{"formula": "Q³ α-cristobalite SiO₂(101) surface (4.9 SiOH nm⁻²)", "case": "band of the rock of CH3 bonded to Si (the 3rd highest in wavenumber of 4 such; one mode per cell) at the reacting site after the step O-H* + SiMe3Cl → O-SiMe2Cl* + CH4, in-plane cell area of 1.6 nm²", "xc": "r²SCAN+rVV10", "remark": "not checked against measurements; the product may have lower forms", "IR intensity per cell from the dynamic dipole normal to the surface [km/mol]": 1.6}
{"formula": "β-Si₃N₄(0001) covered with NH₂ (6.0 nm⁻²) and NH (6.0 nm⁻²)", "case": "band of the Si-N stretch of NH2 bonded to Si (mixed with the motion of the slab's own bonds; 3 modes per cell) at the reacting site before the step N-H* + MoCl5 → N-MoCl4* + HCl, in-plane cell area of 1.5 nm²", "xc": "DFT-PBEsol", "remark": "not checked against measurements", "IR intensity per cell from the dynamic dipole normal to the surface [km/mol]": 26}
{"formula": "hydroxylated alpha-Al₂O₃ (0001) carrying 15.3 × 10¹⁴ bridging OH/cm²", "case": "band of the O-H stretch of OH bonded to two Al (one mode per cell) at the reacting site after the step O-H* + Hf(MeCp)2Me(OMe) → O-Hf(MeCp)2(OMe)* + CH4, in-plane cell area of 1.4 nm²", "xc": "r²SCAN+rVV10", "remark": "not checked against measurements; the product may have lower forms", "IR intensity per cell from the dynamic dipole normal to the surface [km/mol]": 26}
{"formula": "pristine Si(001)(2×1)", "case": "band of the Si-H stretch of SiH2 bonded to Ge and Si (one mode per cell) at the reacting site after the step Si2H6(g) → Si2H5* + H* (at the two atoms of one dimer (bare Si and bare Ge)), in-plane cell area of 2.4 nm²", "xc": "r²SCAN+rVV10", "remark": "not checked against measurements; this method's intensities are noisy on Si and Ge, and weak ones by twofold or more; the product may have lower forms", "IR intensity per cell from the dynamic dipole normal to the surface [km/mol]": 4.9}
{"formula": "hydroxylated m-HfO₂(001) surface at a bridging OH coverage of 7.6 nm⁻²", "case": "band of the umbrella of CH3 bonded to Si (3 modes per cell) at the reacting site after the step O-H* + SiMe3(NMe2) → O-SiMe3* + HNMe2, in-plane cell area of 1.1 nm²", "xc": "DFT-PBEsol", "remark": "not checked against measurements; the product may have lower forms", "IR intensity per cell from the dynamic dipole normal to the surface [km/mol]": 21}
{"formula": "H/Ge(110) (H-capped everywhere but the reacting site)", "case": "band of the Ge-H stretch of GeH bonded to three Ge (2 modes per cell) at the reacting site before the step H2S(g) → SH* + H* (at two bonded surface atoms (bare Ge and bare Ge)), in-plane cell area of 1.4 nm²", "xc": "DFT-PBEsol", "remark": "not checked against measurements", "IR intensity per cell from the dynamic dipole normal to the surface [km/mol]": 29}